Simulation summary

| Compound | Space group | Method | Number of electrons in occupied 2p states per N atom | Occupied N 2p band centre relative to the VBM [eV] | Number of electrons in occupied 3p states per Cl atom | Occupied Cl 3p band centre relative to the VBM [eV] |
|---|---|---|---|---|---|---|
| C4H2Cl2N4O3 | P21/c | r2SCAN+rVV10 | 3.1 | -3.93 | 5.0 | -2.72 |